Calculations on one additional N atom incorporated in an amorphous W₆₄B₂₀N₁₆ matrix (in one cell, at the highest saddle of the easiest endless path, with nearby atoms W 1.98, W 2.00, W 2.12 Å away) with r2SCAN (remark: a learned potential made the glass) yield a Bader charge of N of -1.32 e, a rough partial volume of N of 7.2 Å³ and a largest displacement of a host atom (one of W) of 0.52 Å. Calculations on the ligand transfer F* + AlCl(CH3)2 → CH3* + AlFCl(CH3), which hands CH3 to a top Zr atom (originally bonded to 6 F) on β-ZrF4(-111) (1.80 nm² cell) with r²SCAN+rVV10 yield a C-Zr distance at the transition state (a bond that the reaction forms) of 2.30 Å, a Al-F distance at the transition state (a bond that the reaction forms) of 1.76 Å, a Al-C distance at the transition state (a bond that the reaction breaks) of 2.74 Å, a F-Zr distance at the transition state (a bond that the reaction breaks) of 2.18 Å and a lower bound on the transition state's imaginary frequency of 94 cm-1. Calculations on an O atom (bonded to 2 Ga and 1 Zn at 1.86 to 2.08 Å) in amorphous In-Ga-Zn oxide (In:Ga:Zn = 1:4:1) (defect-free, quenched sample 3) with r2SCAN (remark: such values missed their lab check; a learned potential made the glass) yield a quadrupole coupling C_Q of ¹⁷O of 4.82 MHz and a field-gradient asymmetry η of 0.66. With rev-vdW-DF2, we obtain for fluorine diffusion from below toward the Ru(0001) surface (the most weakly bound atom of an adsorbed layer of 5.2 F atoms/nm² (3 per cell), with the others left on the surface, from its most stable site 2.15 to 4.3 Å deep to that on the surface) (remark: not checked against measurements; metastable, as a structure with a displaced host atom lies lower; the saddle leads to a state with a displaced host atom; the saddle leads to a state with another adatom moved; not the effective barrier, as the route passes a lower minimum that would trap the atom) an energy of the saddle point relative to the starting site (without zero-point energy) of 1.48 eV. With r²SCAN+rVV10 on r²SCAN geometries, we obtain for the recoil ejection of F from the surface of initially clean Mo(100) with 7.6 F atoms added per nm² (kick along the outward normal to the F atom, which has 2 F-Mo bonds to the surface and lies 0.01 Å below the highest atom, 0.79 nm² cell at 0 K) (remark: the same calculation in r2SCAN missed its lab check on differences between elements' cohesive energies) a frozen-atom removal energy (to take neutral F far away with every atom frozen) of 5.67 eV. Calculations on CH₃CHCH₃* dissociation to CH₃CHCH₂* + H* on the Ti₅Si₃(0001) surface exposing both Si and Ti with RPBE//rev-vdW-DF2 (remark: the program warned about an electronic state; the barrier may be too low, as DFT didn't follow the whole path) yield an activation barrier from the adsorbed reactant of 0.89 eV. Calculations on solute Ge atoms in trinickel silicide (Pm3̄m) (rich limits set by the pure elements or spontaneous vacancies, ignoring other compounds) with RPBE on r²SCAN geometries (remark: not checked against measurements) yield an equilibrium activation energy of diffusion as an interstitial, from its most stable site (Ni-rich) of 5.01 eV and an equilibrium activation energy of diffusion as an interstitial, from its most stable site (Si-rich) of 3.90 eV. With r2SCAN, we obtain for solute Ga atoms in tantalum metal (Im3̄m) (remark: this method missed its lab check on differences between solutes) an equilibrium activation energy of diffusion by vacancies, from its most stable site of 3.67 eV. With HSE06, we obtain for F on O's site next to a vacancy of Hf in HfSiO4 (I41/amd) (charge 0, spin 1/2, about C1 symmetry, nucleus: O with 1 Si at 1.63 Å and 2 Hf at 2.11 to 2.28 Å, 2.82 Å from the atom with the most spin) (remark: this charge is never the stable one) a principal ¹⁷O hyperfine value (smallest in size) of -0.14 MHz, a principal ¹⁷O hyperfine value (middle in size) of -0.24 MHz, a principal ¹⁷O hyperfine value (largest in size) of -12.6 MHz and a core-polarization part of the isotropic ¹⁷O hyperfine coupling of 3.14 MHz. With r2SCAN, we obtain for Ru segregated at the Σ9 (221)[11̄0] symmetric tilt grain boundary in fcc Rh (substituting on the most open Rh site, one solute atom per 0.87 nm²) (remark: this method missed its lab check) a segregation energy from a substitutional site in bulk Rh (negative if bound) of 0.08 eV. Calculations on an In atom (with a share of the trapped electrons; neighbours O at 2.12, 2.15 and 2.21 Å; nearest metal In at 2.99 Å; 1.71 Å from the defect) at an O vacancy with one H 4.0 Å away (charge -1; as H on metal; the missing O was bonded to 4 In; the metals nearest to the vacant site are In at 1.7 Å, In at 1.9 Å, In at 2.0 Å, Zn at 3.7 Å and Ga at 3.8 Å) in amorphous In-Ga-Zn oxide (In:Ga:Zn = 4:1:1) with HSE06 on r²SCAN geometries (remark: such values missed their lab check, which had only other elements; a learned potential made the glass; metals trap two of the electrons, and in HSE06 such forms are almost never as stable as charge +1) yield a quadrupole coupling C_Q of ¹¹⁵In of -296 MHz and a field-gradient asymmetry η of 0.59. Calculations on the band of the O-H stretch of hydrogen-bonded OH bonded to Si (one mode per cell) at the reacting site after the step O-H* + Hf(OEt)4 → O-Hf(OEt)3* + EtOH on OH-terminated α-cristobalite SiO₂(101) with 4.9 single Si-OH groups per nm² (1.6 nm² cell) with r²SCAN+rVV10 (remark: such values missed their lab check in r2SCAN+rVV10; the product may have lower forms) yield a harmonic wavenumber of 3079 cm-1 and a harmonic wavenumber with D in place of H of 2252 cm-1. With ωB97M-V/SMD//B3LYP-D4, we obtain for the aqueous cleavage of the Si-O bond of Si(OH)3-OAs(OH)2 (a cluster model of arsenic-doped oxide) by HF with H3PO4 (3 further explicit waters, etchant at 1 mol/L, its parts already together, associative path) (remark: this method missed its lab check; the change with temperature is unreliable) a Gibbs energy barrier at 80 °C (largest rise from the reactants or any minimum reached first) of 65.3 kJ/mol, a log10 of the Eyring rate per bond in s⁻¹ (80 °C, 1 mol/L of preassociated etchant) of 3.2, a Gibbs energy barrier at 160 °C (largest rise from the reactants or any minimum reached first) of 84.3 kJ/mol and a log10 of the Eyring rate per bond in s⁻¹ (160 °C, 1 mol/L of preassociated etchant) of 2.8. Calculations on F_i defect in amorphous In-Ga-Zn oxide, cation ratio In:Ga:Zn = 5:1:6 (at a site where it rests at charge -1 as a fluoride ion, with F bonded to Zn at 2.02 Å, In at 2.05 Å, Fermi level at the conduction band minimum, against ½F2) with DD-PBE0 (remark: a learned potential made the glass; not checked against measurements; one site in one model) yield a formation energy (charge -1) of -3.29 eV. With r2SCAN, we obtain for one additional O atom incorporated in an amorphous Zr₄₁Si₁₁N₄₈ matrix (mean over cells, without zero-point energy) (remark: not checked against measurements; a most stable site has a host atom moved to another place, and a lower one may have been missed; the glass itself settled at a site, which makes this unsure; a site's energy may be too low, if the glass itself settled; a learned potential made the glass) a solution energy at the most stable site (per atom, from triplet O2 gas) of -5.24 eV. With PBEsol on HSE06 geometries, we obtain for a nearest-neighbor Cd_Ga–Zn_Ga pair in wurtzite gallium(III) nitride (P6₃mc) (charge -1, spin 1/2, about C1 symmetry, nucleus: Ga with 4 N at 1.92 to 1.95 Å, 3.54 Å from the atom with the most spin) (remark: the isotropic part lacks core polarization) an isotropic ⁶⁹Ga hyperfine coupling a of -20.0 MHz and an axial ⁶⁹Ga hyperfine coupling b (A∥ = a + 2b) of 0.49 MHz. Calculations on the elementary step SiH₃Cl* → SiH₃* + Cl* on tetragonal WSi₂(112) (Si termination) with CH₃ pre-adsorbed at 4.8 per nm² (1.24 nm² cell) with rev-vdW-DF2 (remark: the barrier may be too high, as the path starts above the reactants' lowest state; the surface itself rearranges; the layer rearranges into a higher form than its reference, and a lower one may exist; DFT didn't follow the whole path) yield a Si-Cl distance in the transition state (breaking bond) of 2.34 Å, a magnitude of the transition state's imaginary frequency (rigid slab) of 47 cm-1, a net Bader charge on the adsorbate in the transition state of -0.34 e and a zero-point correction to the forward barrier of -0.04 eV. Calculations on a nearest-neighbor Ga_Hf–Ta_Hf pair in ordered Hf₀.₅Zr₀.₅O₂ (Pc) (polar orthorhombic phase, Hf and Zr in alternate (001) planes, charge -1, spin 1/2, about C1 symmetry, nucleus: Zr with 7 O at 2.08 to 2.29 Å, 3.39 Å from the atom with the most spin) with HSE06 (remark: hardly checked against measurements for such a metal; the isotropic part lacks core polarization) yield an axial ⁹¹Zr hyperfine coupling b (A∥ = a + 2b) of 0.62 MHz. With r²SCAN+rVV10, we obtain for the reaction Si-O + H2S → Si-SH + H-O of one molecule with one Si-O bond in fluorosilicate glass (SiOF) with 7 atomic percent fluorine (model composition Si₃₆F₈O₆₈) (at one 1.63 Å bond picked for a low transition state, with the attacked Si bonded to 4 O, and the leaving O to 2 Si at an angle of 132° to the bond) (remark: the glass is a bond-switching model; the highest of 2 saddles; rough, as the saddle's unstable mode wasn't resolved) a zero-point correction to the transition-state energy (relative to the free gas and the empty glass) of 0.12 eV. Calculations on a Ga atom (bonded to 4 O; 3.70 Å from the defect) at an O vacancy holding one H (charge +1; as H on metal; the missing O was bonded to 3 Ga; nearest metals Ga at 1.9 Å, Ga at 2.0 Å, Ga at 2.4 Å, Ga at 2.8 Å and Ga at 3.6 Å) in a-Ga₂O₃ with LAK on r²SCAN geometries (remark: such values missed their lab check; a learned potential made the glass) yield a quadrupole coupling C_Q of ⁷¹Ga of -16.2 MHz. Calculations on the etch step (*Ge)2(*SiH)Ge• + CF4(g) → (*Ge)2(*SiH)GeF + CF3(g) (the dangling bond taking F from CF4) on Si0.5Ge0.5(100)-(2×1), with one H on each dimer atom (1.22 nm² cell) with r²SCAN+rVV10 (remark: one random arrangement of the alloy) yield a change in the cell's outward dipole (at the transition state, from the surface before the step) of 0.03 e Å, a Hirshfeld charge of the reacting Ge atom (at the transition state) of 0.10 e, a Hirshfeld charge of the reacting C atom (at the transition state) of 0.32 e, a Hirshfeld charge of the reacting F atom (at the transition state) of -0.20 e and a change in the cell's outward dipole (after the step, with any gaseous product gone, from the surface before the step) of -0.21 e Å. With r2SCAN, we obtain for Nb₇B₄C₄ (Immm) (r2SCAN structure, axes a < b < c) a ballistic conductance per area (across the (001) plane) of 0.158 ×10¹⁵ S/m², a ballistic conductance per area (across the (100) plane) of 0.475 ×10¹⁵ S/m², a ballistic conductance per area (across the (010) plane) of 0.421 ×10¹⁵ S/m², a ballistic conductance per area (across the (110) plane) of 0.431 ×10¹⁵ S/m², a ballistic conductance per area (across the (101) plane) of 0.473 ×10¹⁵ S/m² and a ballistic conductance per area (across the (011) plane) of 0.420 ×10¹⁵ S/m². Calculations on SiH4 adsorbed on Si-terminated CoSi2(111) precovered with 4.0 (Cp) per nm² (1.49 nm² cell) with rev-vdW-DF2 (remark: this method missed its lab check on clean surfaces; the layer has a lower arrangement that the search missed; the clean surface's cell may differ in width) yield a change in adsorption energy from the clean surface (positive if weaker) of -0.06 eV. Calculations on a nearest-neighbor Nb_Sn–Zn_Sn pair in rutile stannic oxide (P4₂/mnm) (charge +1, spin 1, about C1 symmetry, nucleus: Nb with 6 O at 1.83 to 2.10 Å, part of the defect, 4.89 Å from the atom with the most spin) with HSE06 (remark: not checked against measurements; the sign means little, as η is near 1) yield a quadrupole coupling eQVzz/h of ⁹³Nb of -42.7 MHz and a field-gradient asymmetry η of 0.90. Calculations on the AlH(CH₃)₂* → Al(CH₃)₂* + H* step on NiAl(110) with Al/Ni termination and a dmap precoverage of 2.4 nm⁻² (1.64 nm² cell, dmap: 1-dimethylamino-2-propoxide) with harmonic transition-state theory on r²SCAN+rVV10//rev-vdW-DF2 (remark: the same calculation in rev-vdW-DF2 missed its lab check on clean surfaces' barriers; the layer rearranges into a higher form than its reference, and a lower one may exist; the layer rearranges into a lower form than its reference; the layer has a lower arrangement that the search missed; only an estimate, as no saddle converged) yield a log10 of the backward rate constant in s⁻¹ (300 °C, per site at unit coverages) of 11.8. Calculations on a Ga dangling bond back-bonded to three As atoms near the Al₂O₃/In₀.₅Ga₀.₅As(110) interface (0.8 Å into the In0.5Ga0.5As from interface 2, the lower (110) face of In0.5Ga0.5As against Al2O3, total charge 0, reaction: Ga• + H2 → Ga-H + H) with LC-ωPBE (remark: one path at one site in one model; may include a change elsewhere in the stack; not checked against measurements) yield a reaction energy from separated reactants to separated products of 1.21 eV. Calculations on the point defect Nb_Si in β-silicon nitride with DD-RSH-CAM (remark: a further charge may be stable; this method missed its lab check) yield a highest stable charge of 1 e. With ωB97M-V/SMD//B3LYP-D4, we obtain for the Si–H oxidation reaction of SiH₂(OH)-H with the HO₂⁻ ion in aqueous solution (3 further explicit waters, etchant at 1 mol/L, multistep oxidation) (remark: this method missed its lab check) a Gibbs energy barrier at 25 °C (largest rise from the reactants or any minimum reached first) of 63.5 kJ/mol, a log10 of the Eyring rate per bond in s⁻¹ (25 °C, 1 mol/L of etchant) of 1.7 and a log10 of the second-order Eyring rate constant per bond in L mol⁻¹ s⁻¹ (25 °C, dilute limit) of 3.0. Calculations on cobalt hopping between interstitial positions in nickel disilicide (Fm3̄m) with RPBE on r²SCAN geometries (remark: not checked against measurements) yield a migration barrier (in all three dimensions) of 2.57 eV, a solution energy at the highest saddle (against bulk Co) of 2.77 eV, an energy of the true interstitial above the lowest form, where it takes a host atom's site of 0.46 eV and a migration barrier as a true interstitial, never resting on a host atom's site of 5.13 eV. Calculations on interstitial O near the interface of SiO₂ on Si₀.₇₅Ge₀.₂₅(001) strained to Si (1.7 Å into the Si0.75Ge0.25 from interface 1, bonded to 3 Si at charge +2, bonded to 2 Si at charge 0) with HSE06 (remark: one site in one model; one charge is only metastable; this method missed its lab check; includes rebonding) yield a mass-weighted displacement ΔQ between the charge states (+2/0) of 14.5 amu^½ Å. With r2SCAN, we obtain for vacancy-mediated niobium diffusion in ruthenium aluminide (Pm3̄m) (starting from Nb on Ru's site and a vacancy of Ru, whose lowest pair has Nb moved to Al's site) (remark: not checked against measurements; the host rearranges differently round the pair and the lone vacancy) a solute-vacancy binding energy (positive if they attract) of 0.66 eV. With HSE06 on r²SCAN geometries, we obtain for nitrogen interstitial at an a-type edge dislocation threading along [0001] in silicon carbide (P6₃mc) (4H polytype, Burgers vector 1/3⟨11-20⟩, line along [0001], glide plane (1-100), lowest core structure found, one defect per 10.1 Å of line) (remark: the same calculation in r2SCAN missed its lab check in Si; the clean core has a lower form, which was corrected for; may not be converged with the cell's size; a better reconstructed core would probably bind less) a binding energy to the dislocation (positive if they attract, charge 0) of 7.10 eV and a binding energy to the dislocation (positive if they attract, charge -1) of 7.38 eV.